Computed values

formula; space group; system; theory; result
Y2CoZn; Fm-3m; neutral Co-on-Zn antisite, 32-atom cell; PBEsol; "density of states within about 0.4 eV of the Fermi level 0.747 states/eV per atom; spin polarisation near the Fermi level -3.82 %; net spin moment of the cell 2.716 μB; largest spin moment on one atom 0.723 μB"
LaCrF6; #225; -; RS-DDH; calculated band gap 8.7 eV
Ti2Ga3; #83; (100) surface plane, 15.5 Å thin film; HSE06; density of states within about 0.2 eV of the Fermi level 0.405 states/eV per atom
W9Mo2Si16; P1; close pair; r2SCAN; shortest distance between the two Mo atoms 2.393 Å
Ti2Pd3; #12; Mg-for-Pd substitution (MgPd) (next to 7 Pd and 5 Ti), 1 of 18 replaced; PBEsol; substitution energy 1.0 eV
Fe2CoPdNi2; -; (100) film, about 11 Å thick (on the ordered crystal's own axes), with Mn for the outermost Ni; HSE12s; net moment 2.2 μB/atom
K2NiF4-type Ca2SiO4; #139; Zr-for-Ca substitution (ZrCa), 1 of 10 replaced; PBEsol; "calculated widest gap near the Fermi level 3.392 eV; calculated gap between filled and empty levels 0.439 eV"
SrRh2Ga2; #129; (100) surface plane, 8.7 Å thin film; HLE17; work function 4.0 eV